DFT results

Within RPBE, niobium substituting for nickel in orthorhombic nickel monosilicide (#62) (remark: not checked against measurements) is found to have a defect relaxation volume of 12.1 Å³, a dE_f/dε for biaxial strain in the (001) plane, tension positive of -79 meV/% and a dE_f/dε (uniaxial stress ∥ [100], tensile ε > 0) of -60 meV/%.
Cobalt in an interstitial position in o-hafnium oxide (#29) (lowest-energy state along the hop path) was studied in DFT-PBEsol (remark: not checked against measurements), where its trace of the relaxation volume tensor for q = +3, E_F at the VBM equals 14.1 Å³ and its relaxation volume of the defect with charge +3, electron chemical potential at the CBM equals 19.6 Å³.
Si on Al's site in Ni2Al3 (P-3m1) (the 2d Al site) was studied in DFT (r2SCAN), where its Ω_rel (supercell size: 180 sites) equals -3.4 Å³, its shortest defect–Ni distance equals 2.36 Å and its Q_Bader(Si), defect atom equals -0.20 e.
The complex formed by silicon substituting for aluminum and an oxygen-site vacancy in α-alumina (#167) (energetically preferred configuration in each charge state) was studied in DFT (r2SCAN) (remark: not checked against measurements), where its trace of the relaxation volume tensor for q = -1, E_F at the VBM equals 7.3 Å³, its relaxation volume of the defect with charge -1, electron chemical potential at the CBM equals -0.6 Å³, its slope of defect formation energy vs. (001) biaxial tensile strain, charge state -1, Fermi level at VBM equals -239 meV/%, its rate of change of the formation energy with uniaxial-stress tensile strain along [100], q = -1, Fermi energy at the valence band edge, lowest value over orientations equals -214 meV/% and its formation energy change per unit tensile strain under [100] uniaxial stress, highest value over orientations, q = -1, E_F at the valence band maximum equals 39 meV/%.
Substitutional antimony in hcp cobalt (#194) was studied in DFT-PBEsol (remark: the same calculation in RPBE missed its lab check), where its defect relaxation volume equals 7.6 Å³, its dE_f/dε for biaxial strain in the (001) plane, tension positive equals -152 meV/% and its dE_f/dε (uniaxial stress ∥ [100], tensile ε > 0) equals -45 meV/%.
Al on Rh's site in Rh (Fm-3m) was studied in RPBE (remark: the same calculation in PBEsol missed its lab check), where its defect relaxation volume equals -0.2 Å³, its dE_f/dε for biaxial strain in the (111) plane, tension positive equals 4 meV/% and its dE_f/dε (uniaxial stress ∥ [100], tensile ε > 0) equals 1 meV/%.
Within DFT (r2SCAN), Y on Ge's site in α-quartz GeO2 (P3121) (in its lowest form at each charge) (remark: not checked against measurements) is found to have a trace of the relaxation volume tensor for q = -1, E_F at the VBM of 20.6 Å³, a relaxation volume of the defect with charge -1, electron chemical potential at the CBM of 13.9 Å³, a slope of defect formation energy vs. (001) biaxial tensile strain, charge state -1, Fermi level at VBM of -81 meV/%, a rate of change of the formation energy with uniaxial-stress tensile strain along [100], q = -1, Fermi energy at the valence band edge, lowest value over orientations of -48 meV/% and a formation energy change per unit tensile strain under [100] uniaxial stress, highest value over orientations, q = -1, E_F at the valence band maximum of 15 meV/%.
The complex formed by zirconium substituting for aluminum and a nitrogen-site vacancy in aluminum nitride (energetically preferred configuration in each charge state) was studied in DD-r2SCAN (remark: not checked against measurements), where its relaxation volume of the defect with charge 0 equals 6.4 Å³, its biaxial strain coefficient of the formation energy, (001) plane, tensile strain positive, charge state q = 0 equals -183 meV/%, its dE_f/dε for uniaxial stress ∥ [100] (ε > 0 in tension, q = 0, min. over orientations) equals -104 meV/% and its dE_f/dε for uniaxial stress ∥ [100] (ε > 0 in tension, q = 0, max. over orientations) equals -46 meV/%.
Hydrogen in an interstitial position in alpha-titanium (#194) (lowest-energy state along the hop path) was studied in DFT-PBEsol (remark: a rival form or path lies close; this method missed its lab check), where its defect relaxation volume equals 1.8 Å³.
Rhodium in an interstitial position in 4H-silicon carbide (#186) (energetically preferred configuration in each charge state) was studied in DFT (r2SCAN) (remark: the spin is unsure; not checked against measurements), where its trace of the relaxation volume tensor for q = +1, E_F at the VBM equals 15.2 Å³, its relaxation volume of the defect with charge +1, electron chemical potential at the CBM equals 15.6 Å³, its slope of defect formation energy vs. (001) biaxial tensile strain, charge state +1, Fermi level at VBM equals -467 meV/% and its slope of defect formation energy vs. tensile strain, uniaxial stress along [100], charge +1, Fermi level at the valence band edge equals -187 meV/%.
Tantalum substituting for zirconium in baddeleyite (zirconia) (energetically preferred configuration in each charge state) was studied in hybrid DFT (HSE06) (remark: not checked against measurements), where its relaxation volume of the defect with charge 0 equals -2.2 Å³.
Iridium substituting for silicon in zinc-blende Si0.5Ge0.5 (#216) (ordered phase of the alloy, minimum-energy defect configuration at each q) was studied in DD-r2SCAN (remark: not checked against measurements), where its trace of the relaxation volume tensor for q = +1, E_F at the VBM equals -0.1 Å³, its relaxation volume of the defect with charge +1, electron chemical potential at the CBM equals -2.7 Å³, its slope of defect formation energy vs. (001) biaxial tensile strain, charge state +1, Fermi level at VBM equals 1 meV/% and its slope of defect formation energy vs. tensile strain, uniaxial stress along [110], charge +1, Fermi level at the valence band edge equals 0 meV/%.